First-principles data

rev-vdW-DF2 gives the band of the Si-O stretch of O bonded to Hf and Si (mixed with the Hf-O stretch of O bonded to Hf and Si; one mode per cell) at the reacting site before the step Hf-O-H* + SiH(NMe2)3 → Hf-O-SiH(NMe2)2* + HNMe2 (earlier: HfCl4 binds at O-H and loses Cl as HCl, then H2O replaces the grafted group's Cl with OH, releasing HCl (three times)) on α-cristobalite SiO2(101) slab bearing 4.9 single silanols (≡Si-OH) per square nanometer of surface (cell area 1.6 nm²) (remark: not checked against measurements) an IIR per cell (E ⊥ surface) of 360 km/mol.